Calculated properties

## calcium oxide (CaO2) (C2/c)
r2SCAN+rVV10 results
remark: doubtful: it includes the strain energy of another functional's geometry
energy relative to the Immm structure: -25.17 meV/atom

## lanthanum oxide (LaO2) (Amm2)
GGA-PBEsol results
energy relative to the Immm structure: -8.42 meV/atom